According to r²SCAN molecular dynamics, a recoiling S atom in MoS2 (2H polytype, bonded to 3 Mo, 150-atom cell at 0 K, at r2SCAN+rVV10's lattice, kicked about 3° off [0001], 47° from pointing at a bonded neighbour, on a line that passes 0.2 Å from the S atom 3.1 Å ahead, one trajectory after a recoil of 32.6 eV) has a PKA displacement at t = 38.99 fs of 2.44 Å, a PKA displacement at t = 60.19 fs of 2.97 Å, a PKA displacement at t = 87.48 fs of 3.13 Å, a PKA displacement at t = 133.55 fs of 2.43 Å, a PKA displacement at t = 198.4 fs of 3.95 Å and a PKA displacement at t = 295.28 fs of 3.22 Å.